[DFT-HSE06] BaMo6Te8 in No. 148, neutral Mo vacancy defect (Vac_Mo), 30-atom cell, from the pure elements (remark: doubtful: it includes the strain energy of another functional's geometry): E_f = 2.3 eV
[MS-B86bl] TaWSe4 in No. 51, 2D sheet, 1 layer (remark: doubtful: it includes the strain energy of another functional's geometry): ΔE_f = -0.6 eV/atom